crystal, space group, system, theory, remark, ω_max(Γ) [1/cm]
Ba2PdAuP2, "P-6m2, No. 187", external pressure of 4 GPa, r2SCAN meta-GGA, without LO-TO splitting, 275
Ba2FeH6, "Fm-3m, No. 225", -, r2SCAN meta-GGA, without LO-TO splitting, 1569